Simulation summary

Compound, Case, Theory, "min. nonbonded d(O···Si), O in adsorbate, Si in surface [Å]"
Mo(CO)6 on Si(110) terminated by one H atom per surface Si atom, "adsorbed without dissociation, 0.80/nm²", r2SCAN+rVV10, 3.54
α-quartz SiO2(0001) (9.7 geminal silanols per nm²) with adsorbed Mo(CO)6, "adsorbed without dissociation, 0.70/nm²", r2SCAN+rVV10, 3.44